First-principles data

crystal & space group & system & theory & strain perpendicular to the (110) plane [%] \\
\hline
Zn7CuO8 & P4/mmm & +1% biaxial strain in the (110) plane & DFT-r2SCAN & -0.925 \\
D022 TaPd₃ & - & -0.5% isotropic strain within the (110) plane & DFT-r2SCAN & 0.404 \\
tetragonal Au₃Mg₄ & I4/mmm & +1.2% isotropic strain within the (110) plane & DFT-r2SCAN & -0.635 \\
tetragonal Ba₂ZnF₆ & I4/mmm & -2% isotropic strain within the (110) plane & DFT-HSE06 & 2.150 \\